{"formula": "isolated slab with 8 metal-atom layers built from bulk P21/c ZrO2 in the (011) orientation", "case": "3 added O (peroxo) per side per 38 Å² cell", "xc": "PBEsol on r²SCAN+rVV10 geometries", "remark": "not checked against measurements", "surface energy (mean of both faces, relative to the crystal and free O2 at 0 K) [J/m2]": 1.9, "energy relative to the bulk monoclinic (P21/c) phase and free O2 at 0 K [meV per cation]": 558.9, "energy change from the bare film (per O added as a peroxide, taking up O2, negative if favorable) [eV]": 0.314, "magnitude of the difference between its faces' vacuum levels [eV]": 0.01}
{"formula": "a free-standing (011) film of 4 cation layers cut from polar orthorhombic (Pca21) Hf0.5Zr0.5O2", "case": "polar axis c, Hf and Zr in alternate planes, with 1 × (F⁻ added on the positive face and O replaced by F on the negative face) per 37 Å² cell", "xc": "HSE06 on r²SCAN+rVV10 geometries", "remark": "not checked against measurements", "surface energy (mean of both faces, relative to the crystal and free HF and H2O at 0 K) [J/m2]": 0.8, "energy relative to the bulk monoclinic (P21/c) phase and free HF and H2O at 0 K [meV per cation]": 514.1, "energy of the crystal that it was cut from relative to the bulk monoclinic (P21/c) phase [meV per cation]": 66.5, "energy change from the bare film (per pair of charges put on the faces, taking up HF and giving off H2O, negative if favorable) [eV]": -4.107, "vacuum level at the polarization's positive face minus that at its negative face [eV]": 1.99, "change in ionisation energy from the bare film (from the bulk band edge, mean of both faces) [eV]": 1.16}
{"formula": "isolated slab with 8 metal-atom layers built from bulk P21/c HfO2 in the (110) orientation", "case": "pristine surface, (1×2) cell", "xc": "PBEsol on r²SCAN+rVV10 geometries", "remark": "not checked against measurements", "surface energy (mean of both faces) [J/m2]": 1.5, "energy relative to the bulk monoclinic (P21/c) phase [meV per cation]": 451.6, "magnitude of the difference between its faces' vacuum levels [eV]": 0.00}